Computed values

the reactant complex of the gas-phase reaction MoOF4 + cyclo[NHSiH2NHSiH2] → Mo(cyclo[NSiH2NHSiH2])(OH)F4 (singlet; second reactant: a molecular model of a silazane ring of two Si; surface modeled: silicon nitride) was studied in ωB97X-D3(BJ) (remark: a structure keeps a stray imaginary mode), where its ΔS with respect to the free reactants at 298 K and 1 bar equals -171.8 J/(mol K). the pre-reaction complex of the gas-phase ligand exchange NbBr5 + Al(CH3)2Cl → NbBr4Cl + Al(CH3)2Br (spin multiplicity 1) was studied in ωB97X-D3(BJ), where its ΔS with respect to the free reactants at 298 K and 1 bar equals -169.8 J/(mol K) and its Hirshfeld charge of the first reactant fragment equals 0.29 e. Within ωB97X-D3(BJ), the product complex of the gas-phase ligand exchange Ti(N(CH3)2)4 + Al(CH3)3 → Ti(N(CH3)2)3(CH3) + Al(N(CH3)2)(CH3)2 (spin multiplicity 1) is found to have a ΔS with respect to the free reactants at 298 K and 1 bar of -242.8 J/(mol K), an additional inter-reactant Ti–H bond distance of 2.72 angstrom, a Mayer bond index of the additional Ti–H bond joining the two reactants of 0.12, an additional inter-reactant N–Al bond distance of 1.94 angstrom, a Mayer bond index of the additional N–Al bond joining the two reactants of 0.55 and a Hirshfeld charge of the first reactant fragment of 0.19 e. the reactant-complex minimum on the gas-phase potential energy surface for the oxidative addition MoCl4 + NH3 → MoH(NH2)Cl4 (on the triplet surface) was studied in ωB97X-D3(BJ), where its ΔS with respect to the free reactants at 298 K and 1 bar equals -141.4 J/(mol K), its Hirshfeld charge of the first reactant fragment equals -0.24 e and its total spin population on the atoms of the first reactant equals 1.97. Within ωB97X-D3(BJ), an intermediate of the gas-phase ligand exchange Ir(C2H4)2Cp + AlH3 → IrH(C2H4)2 + AlH2Cp (singlet, with both the old and the new bonds) is found to have a ΔS with respect to the free reactants at 298 K and 1 bar of -168.5 J/(mol K), an additional inter-reactant Ir–Al bond distance of 2.42 angstrom, a Mayer bond index of the additional Ir–Al bond joining the two reactants of 0.60, an additional inter-reactant Ir–H bond distance of 1.71 angstrom, a Mayer bond index of the additional Ir–H bond joining the two reactants of 0.48 and a Hirshfeld charge of the first reactant fragment of -0.17 e. the product complex of the gas-phase reaction Si(CH3)3(OCH3) + Si(OH)3(Si(OH)3) → Si(CH3)3(Si(OH)3) + Si(OH)3(OCH3) (singlet; second reactant: a molecular model of an oxygen vacancy, which is an Si-Si bond; surface modeled: silica) was studied in ωB97X-D3(BJ), where its ΔS with respect to the free reactants at 298 K and 1 bar equals -183.4 J/(mol K) and its Hirshfeld charge of the first reactant fragment equals -0.03 e. Within ωB97X-D3(BJ), the pre-reaction complex of the gas-phase ligand exchange RuF5 + SiH2Cl2 → RuClF4 + SiH2ClF (S = 3/2) is found to have a ΔS with respect to the free reactants at 298 K and 1 bar of -159.0 J/(mol K), a Hirshfeld charge of the first reactant fragment of -0.22 e and a total spin population on the atoms of the first reactant of 3.00. Within ωB97X-D3(BJ), the reactant complex of the gas-phase reaction Ru(chd)(CO)2 + SiH(OSiH3)3 → RuH(Si(OSiH3)3)(chd)(CO)2 (singlet; second reactant: a molecular model of a hydride; surface modeled: silica; chd: 1,3-cyclohexadiene) is found to have a ΔS with respect to the free reactants at 298 K and 1 bar of -207.4 J/(mol K), an additional inter-reactant Ru–O bond distance of 2.31 angstrom, a Mayer bond index of the additional Ru–O bond joining the two reactants of 0.14 and a Hirshfeld charge of the first reactant fragment of -0.02 e. the reactant complex of the gas-phase abstraction Co(tmeda)Cl2 + SiH3 → Co(tmeda)Cl + SiH3Cl (triplet; tmeda: tetramethylethylenediamine) was studied in ωB97X-D3(BJ) (remark: spin-contaminated), where its ΔS with respect to the free reactants at 298 K and 1 bar equals -170.4 J/(mol K), its additional inter-reactant Co–Si bond distance equals 2.32 angstrom, its Mayer bond index of the additional Co–Si bond joining the two reactants equals 0.72, its additional inter-reactant Cl–Si bond distance equals 2.88 angstrom, its Mayer bond index of the additional Cl–Si bond joining the two reactants equals 0.13 and its Hirshfeld charge of the first reactant fragment equals 0.06 e. Within ωB97X-D3(BJ), the gas-phase ZrF4 + AlCl3 ligand-exchange product complex before dissociation into ZrClF3 and AlCl2F (spin multiplicity 1) is found to have a ΔS with respect to the free reactants at 298 K and 1 bar of -148.0 J/(mol K), an additional inter-reactant F–Al bond distance of 1.78 angstrom, a Mayer bond index of the additional F–Al bond joining the two reactants of 0.67 and a Hirshfeld charge of the first reactant fragment of 0.03 e. Within ωB97X-D3(BJ), the product complex of the gas-phase silylation Pt(MeCp)(CH3)3 + SiH4 → Pt(SiH3)(CH3)3 + MeCpH (singlet; MeCpH: 1-methylcyclopentadiene) is found to have a ΔS with respect to the free reactants at 298 K and 1 bar of -161.9 J/(mol K), an additional inter-reactant C–Si bond distance of 2.25 angstrom, a Mayer bond index of the additional C–Si bond joining the two reactants of 0.52 and a Hirshfeld charge of the first reactant fragment of 0.01 e. Within ωB97X-D3(BJ), the initial complex formed between CuI and HCOOH in the gas phase before protolytic cleavage to Cu(HCOO) and HI (spin multiplicity 1) is found to have a ΔS with respect to the free reactants at 298 K and 1 bar of -142.9 J/(mol K) and a Hirshfeld charge of the first reactant fragment of -0.11 e. Within ωB97X-D3(BJ), an intermediate of the gas-phase reaction Al(CH3CH(CH3)O)(CH3)2 + SiH(OSiH3)3 → Al(Si(OSiH3)3)(CH3)2 + CH3CH(CH3)OH (singlet, whose only reacting bonds are the old Al-O and the new H-O; second reactant: a molecular model of a hydride; surface modeled: silica) is found to have a ΔS with respect to the free reactants at 298 K and 1 bar of -215.2 J/(mol K), an additional inter-reactant Al–O bond distance of 1.85 angstrom, a Mayer bond index of the additional Al–O bond joining the two reactants of 0.65 and a Hirshfeld charge of the first reactant fragment of 0.18 e. an intermediate of the gas-phase ligand exchange RuCp2 + AlCl3 → RuCpCl + AlCpCl2 (singlet, with both the old and the new bonds) was studied in ωB97X-D3(BJ), where its ΔS with respect to the free reactants at 298 K and 1 bar equals -140.5 J/(mol K) and its Hirshfeld charge of the first reactant fragment equals 0.28 e. the reactant complex of the gas-phase ligand exchange Pt(MeCp)(CH3)3 + Al(CH3)2Cl → Pt(MeCp)(CH3)2Cl + Al(CH3)3 (spin multiplicity 1) was studied in ωB97X-D3(BJ), where its ΔS with respect to the free reactants at 298 K and 1 bar equals -226.3 J/(mol K), its additional inter-reactant Pt–Al bond distance equals 2.89 angstrom, its Mayer bond index of the additional Pt–Al bond joining the two reactants equals 0.17 and its Hirshfeld charge of the first reactant fragment equals 0.30 e. Within ωB97X-D3(BJ), the gas-phase TaI5 + Al(C2H5)3 ligand-exchange product complex before dissociation into Ta(C2H5)I4 and Al(C2H5)2I (spin multiplicity 1) is found to have a ΔS with respect to the free reactants at 298 K and 1 bar of -195.7 J/(mol K), an additional inter-reactant I–Al bond distance of 2.64 angstrom, a Mayer bond index of the additional I–Al bond joining the two reactants of 0.61 and a Hirshfeld charge of the first reactant fragment of 0.17 e. Within ωB97X-D3(BJ), the reactant complex of the gas-phase reaction Ru(EtCp)(dmpd) + C6H5OH → Ru(OC6H5)(dmpd) + EtCpH (singlet; second reactant: a molecular model of a phenolic hydroxyl; surface modeled: an oxidised carbon mask, or a resist; EtCpH: 1-ethylcyclopentadiene, dmpd: 2,4-dimethylpentadienyl) is found to have a ΔS with respect to the free reactants at 298 K and 1 bar of -181.1 J/(mol K) and a Hirshfeld charge of the first reactant fragment of 0.07 e. Within ωB97X-D3(BJ), the reactant complex of the gas-phase protolysis MoO2Br2 + H2O2 → MoO2(OOH)Br + HBr (singlet) is found to have a ΔS with respect to the free reactants at 298 K and 1 bar of -153.8 J/(mol K) and a Hirshfeld charge of the first reactant fragment of -0.07 e. the reactant complex of the gas-phase reaction Al(CH3CH(CH3)O)(CH3)2 + Si(OCH3)(OSiH3)3 → Al(CH3O)(CH3)2 + Si(OSiH3)3(OCH(CH3)2) (singlet; second reactant: a molecular model of a methoxy group; surface modeled: silica) was studied in ωB97X-D3(BJ), where its ΔS with respect to the free reactants at 298 K and 1 bar equals -261.1 J/(mol K) and its Hirshfeld charge of the first reactant fragment equals -0.18 e. Within ωB97X-D3(BJ), the reactant-side complex (gas-phase insertion, NbBr5 + SiH2 → Nb(SiH2Br)Br4) (spin multiplicity 1) is found to have a ΔS with respect to the free reactants at 298 K and 1 bar of -150.9 J/(mol K), an additional inter-reactant Nb–H bond distance of 1.92 angstrom, a Mayer bond index of the additional Nb–H bond joining the two reactants of 0.44 and a Hirshfeld charge of the first reactant fragment of 0.09 e. an intermediate of the gas-phase oxidative addition NbCp(CO)3 + H2 → NbH2Cp(CO)3 (singlet spin state, old bonds retained alongside the new) was studied in ωB97X-D3(BJ), where its ΔS with respect to the free reactants at 298 K and 1 bar equals -117.4 J/(mol K) and its Hirshfeld charge of the first reactant fragment equals -0.04 e. Within ωB97X-D3(BJ), the reactant complex of the gas-phase ligand exchange NbH3Cp2 + Al(CH3)3 → NbH2(CH3)Cp2 + AlH(CH3)2 (spin multiplicity 1) is found to have a ΔS with respect to the free reactants at 298 K and 1 bar of -175.1 J/(mol K), an additional inter-reactant Nb–Al bond distance of 3.42 angstrom, a Mayer bond index of the additional Nb–Al bond joining the two reactants of 0.23 and a Hirshfeld charge of the first reactant fragment of 0.30 e. Within ωB97X-D3(BJ) (ωB97X-V for some structures), the reactant complex of the gas-phase oxidative addition MoCp(CO)(NO) + CH3OH → MoH(CH3O)Cp(CO)(NO) (spin multiplicity 1) is found to have a ΔS with respect to the free reactants at 298 K and 1 bar of -163.9 J/(mol K). Within ωB97X-D3(BJ), the product complex of the gas-phase protolysis Ir(CH2CHCH2)(CO)3 + HCl → IrCl(CO)3 + CH3CHCH2 (singlet) is found to have a ΔS with respect to the free reactants at 298 K and 1 bar of -137.3 J/(mol K) and a Hirshfeld charge of the first reactant fragment of 0.24 e.